Computed values

InCu2Sn4 (R-3m), fixed AgCu2Sn4 cell / rVV10 / average DOS within approximately ±0.2 eV of the Fermi level 0.354 states/eV per atom
NbF2Cl2 (P2/c), at p = 4.5 GPa / r2SCAN+D3(BJ) / average DOS within approximately ±0.2 eV of the Fermi level 0.928 states/eV per atom
Ti2AuC (R3m) / optPBE-vdW / average DOS within approximately ±0.2 eV of the Fermi level 1.034 states/eV per atom / mean magnitude of the group velocity on the Fermi surface 1.649 10⁵ m/s
V2Ru3Zn (P4/mmm), -1.6% uniaxial strain parallel to [001] / r²SCAN / average DOS within approximately ±0.2 eV of the Fermi level 0.629 states/eV per atom / strain energy per atom 2.904 meV/atom / axial stress under uniaxial loading (tensile positive) -4.367 GPa
WMoIrCo (Pmmm), fixed WMoIrPt cell / DFT-LDA / average DOS within approximately ±0.2 eV of the Fermi level 0.695 states/eV per atom / mean magnitude of the group velocity on the Fermi surface 4.997 10⁵ m/s / maximum local spin moment 0.000 μB
Co2HfGa (P4/mmm), +3% biaxial strain in the (001) plane, other dimensions held / r²SCAN / average DOS within approximately ±0.2 eV of the Fermi level 0.808 states/eV per atom / mean magnitude of the group velocity on the Fermi surface 2.666 10⁵ m/s / strain energy per atom 28.38 meV/atom / average of the two in-plane principal stresses (tension taken as positive) 10.49 GPa
zirconium monosulfide (ZrS) (P4/nmm) / r²SCAN / average DOS within approximately ±0.2 eV of the Fermi level 0.654 states/eV per atom
AuAg2Zn (I-4m2), fixed AuCu2Zn cell / TM / average DOS within approximately ±0.2 eV of the Fermi level 0.255 states/eV per atom / mean magnitude of the group velocity on the Fermi surface 12.56 10⁵ m/s
Hf4C2SbP (P-6m2) / HSE / average DOS within approximately ±0.2 eV of the Fermi level 0.380 states/eV per atom
Ag2CdPbS2Se2 (Fmm2) / r²SCAN / average DOS within approximately ±0.2 eV of the Fermi level 0.090 states/eV per atom
Ru2NiAl3 (Cmmm) / HISS+SOC / average DOS within approximately ±0.2 eV of the Fermi level 0.163 states/eV per atom
GeSiC (P3m1), -2% uniaxial strain parallel to [0001] / r²SCAN / average DOS within approximately ±0.2 eV of the Fermi level 0.167 states/eV per atom / axial stress under uniaxial loading (tensile positive) -5.215 GPa